Simulation summary

Zr3N2 (C2/m) by r2SCAN+SOC → N(E) within ~0.4 eV of EF 0.419 states/eV per atom
La3Pt8Ni (R-3m), Zr at the La position (20-fold site), 1/12 substitution by DFT (PBEsol) → N(E) within ~0.4 eV of EF 0.674 states/eV per atom
WMoVSe6, neutral Se vacancy (next to 1 V and 2 W) in a sheet, 27-atom cell by DFT (PBEsol) → N(E) within ~0.4 eV of EF 0.402 states/eV per atom, spin polarisation in the vicinity of the Fermi level -20.91 %, total magnetic moment per cell 2.928 μB, maximum spin magnetic moment on a single atom 0.873 μB
YHfCu4 (P4/mmm), Ag at the Cu position (10-fold site), 12.5% Ag doping by r2SCAN+SOC → N(E) within ~0.4 eV of EF 0.364 states/eV per atom
Y5Co2Pt (Fmmm), Fe at the Co position, 1/8 substitution by hybrid DFT (HSE06) → N(E) within ~0.4 eV of EF 0.644 states/eV per atom
CaNb2Ir2 (I4/mmm) by vdW-DF-cx → N(E) within ~0.4 eV of EF 0.534 states/eV per atom
Fe7GaN2 (Fm-3m), O at the N position, 1/8 substitution by DFT (PBEsol) → N(E) within ~0.4 eV of EF 1.121 states/eV per atom, spin polarisation in the vicinity of the Fermi level -19.66 %, total magnetic moment per cell 45.23 μB, maximum spin magnetic moment on a single atom 2.975 μB
ordered Ta0.0625Nb0.9375 (Cmmm) by vdW-DF3-opt2 → N(E) within ~0.4 eV of EF 1.439 states/eV per atom